DFT results

- loss of a C atom from CH2CH(C)C(CCH)CHC* to the Ru(10-15) surface, leaving CH2CHC(CCH)CHC* + C*: harmonic transition-state theory on r²SCAN+rVV10//rev-vdW-DF2 (remark: the same calculation in rev-vdW-DF2 missed its lab check on barriers) log10 k_fwd (s⁻¹) at 200 °C 6.7, log10 k_fwd (s⁻¹) at 300 °C 7.9, log10 k_fwd (s⁻¹) at 400 °C 8.8, base-10 logarithm of the per-site reverse rate constant in s⁻¹ at 300 °C and unit coverages -2.6
- *BHCl2 → *BHCl + *Cl over Mo(110): harmonic transition-state theory on optB88-vdW//rev-vdW-DF2 (remark: the same calculation in rev-vdW-DF2 missed its lab check on barriers) log10 k_fwd (s⁻¹) at 200 °C 12.5, log10 k_fwd (s⁻¹) at 300 °C 12.6, log10 k_fwd (s⁻¹) at 400 °C 12.7, base-10 logarithm of the per-site reverse rate constant in s⁻¹ at 300 °C and unit coverages 3.6, log10 of the reactive uptake coefficient per gas-surface collision at T = 300 °C 0.0
- *CH3CH2CHC → *CH3CHCHC + *H over Rh(111): harmonic transition-state theory on rev-vdW-DF2 (remark: this method missed its lab check on barriers) log10 k_fwd (s⁻¹) at 200 °C 6.2, log10 k_fwd (s⁻¹) at 300 °C 7.4, log10 k_fwd (s⁻¹) at 400 °C 8.2, base-10 logarithm of the per-site reverse rate constant in s⁻¹ at 300 °C and unit coverages 6.9
- reaction Ir(EtCp)(CO)* → Ir(EtCp)* + CO* on Ir(111): harmonic transition-state theory on r²SCAN+rVV10//rev-vdW-DF2 (remark: the same calculation in rev-vdW-DF2 missed its lab check on barriers) log10 k_fwd (s⁻¹) at 200 °C 12.3, log10 k_fwd (s⁻¹) at 300 °C 12.3, log10 k_fwd (s⁻¹) at 400 °C 12.4, base-10 logarithm of the per-site reverse rate constant in s⁻¹ at 300 °C and unit coverages 8.8